Simulation summary

At the r2SCAN level, aluminum vanadate (#65) shows a ΔE_f of -2.8 eV/atom.

Experiment gives unstrained Mo2N (phase not stated) a band gap of 0 eV (a metal, no gap). At the PBE level, dimolybdenum nitride (#166) (+1.5% uniaxial strain along [0001], other dimensions held) shows a computed VBM–CBM gap of 0.0 eV.

According to HSEsol, FeCo3S8 (R-3) (+1% biaxial strain in the (0001) plane) has a largest single-site spin moment (m_max) of 1.050 μ_B.

According to PET-OMAD-S+D3(BJ) (machine-learned potential), Sc5AlN6 (#12) has a K_0 of 220 GPa.